Calculated properties

monoclinic HfO2 [P21/c], C on O's site next to interstitial H, on the O site with 3 Hf neighbours at a mean 2.08 Å, net spin 0 μB at charge +3 and 1 μB at charge +2, in a metastable form at charge +3 | HISS (remark: it has rearranged away from the named sites; one charge is never the lowest (negative U); such values missed their lab check) | vertical excitation energy from the defect level to the CBM, initial charge state +2 6.00 eV
amorphous InGaZnO4 of low density (4.75 g/cm³), In atom (neighbours O at 2.07, 2.10, 2.14, 2.22 and 2.24 Å; nearest metal Zn at 3.17 Å; 4.54 Å from the defect) at an O vacancy (charge +1; the missing O was bonded to 2 In and 1 Ga; nearest metals Ga at 1.8 Å, In at 2.3 Å, In at 2.6 Å, Zn at 2.7 Å and Ga at 3.1 Å) | HSE06 on r²SCAN geometries (remark: a learned potential made the glass; this form is never the stable one in HSE06) | N_s↑ − N_s↓ in the atom's PAW sphere 0.003 electrons | p-projected spin density integrated over the atomic PAW sphere 0.001 electrons | n_d↑ − n_d↓ in the atom's PAW sphere 0.000 electrons
W at the Σ11 (113)[1-10] symmetric tilt grain boundary in fcc Cu, substituting for Cu, 3.14 solute atoms per nm² | DFT-r2SCAN | minimum W–Cu separation 2.55 angstrom | net Bader charge of the W solute atom 0.58 e | extra boundary-normal displacement of the grains compared with the clean boundary (positive = expansion) 0.09 angstrom
gaseous WF4Cl, name: chlorotetrafluorotungsten | binary-encounter-Bethe (BEB) theory on Hartree-Fock orbitals with an ωB97M-V threshold (remark: not checked against measurements; Hartree-Fock's electronic state may differ from DFT's) | total ionization cross section at an incident electron energy of 70 eV 9.15 Å² | total ionization cross section at an incident electron energy of 100 eV 9.71 Å² | total ionization cross section at an incident electron energy of 200 eV 8.76 Å² | total ionization cross section at an incident electron energy of 500 eV 5.71 Å² | total ionization cross section at an incident electron energy of 1000 eV 3.62 Å²
the gas-phase ion-pair formation e⁻ + GaMe(SiMe3) → Ga(SiMe3)⁺ + CH3⁻ + e⁻ | PBE0-D3(BJ)//ωB97X-D3(BJ) (remark: not checked against measurements) | thermodynamic threshold energy at 0 K 8.30 eV
initially clean monoclinic ZrO2(-111) with 0.8 O per nm² each replaced by 2 Cl, reaction O(surface) + Cl2(g) → 2 Cl(surface) + 1/2 O2(g), surface unit cell of 1.33 nm² | HSE06//r²SCAN+rVV10 (remark: not checked against measurements) | cumulative average reaction energy up to this coverage, starting from zero -1.40 eV
Hf0.5Zr0.5O2 (polar orthorhombic Pca2₁) doped with Lu on 6.25% of the cation sublattice and charge-balanced by vacancies on 1.56% of O sites, no applied stress, one quasirandom Hf15Zr15Lu2O63 supercell, single-domain homogeneous reversal by way of the T phase (P4_2/nmc) | DFT-r2SCAN (remark: the same calculation in r2SCAN+rVV10 missed its lab check; real films switch at far lower fields) | intrinsic coercive field from the maximum slope of the switching path, forward 11.2 MV/cm | intrinsic E_c from the steepest slope of the path (backward) 9.5 MV/cm
CH2CHCC(ads) on Ru(10-15) | rev-vdW-DF2 | minimum adsorbate–surface C–Ru distance 2.01 angstrom | d_max(C-C) within the adsorbate 1.44 angstrom | max. C-H bond length (adsorbate) 1.10 angstrom